Computed values

formula, case, theory, remark, isotropic part of the ¹¹⁵In hyperfine interaction [MHz], anisotropic ¹¹⁵In hyperfine interaction constant b (A∥ = a + 2b) [MHz]
c-In₂O₃, "Zn(In)-N(O) complex, charge +1, spin 1/2, on the In site with 6 O at a mean 2.19 Å, about C1 symmetry, nucleus: In with 5 O at 2.16 to 2.20 Å and 1 N at 2.27 Å, 2.27 Å from the atom with the most spin", DD-PBE0 on HSE06 geometries, the isotropic part lacks core polarization, -107, 3.84
zinc-blende InP, "Vac(In)-P(In) complex, charge 0, spin 1/2, about Cs symmetry, nucleus: In with 4 P at 2.55 to 2.57 Å, 2.55 Å from the atom with the most spin", r²SCAN on HSE06 geometries, "a lower, rearranged state exists; the isotropic part lacks core polarization; in a test radical the isotropic part was over 25% off the all-electron value", -85.8, -1.31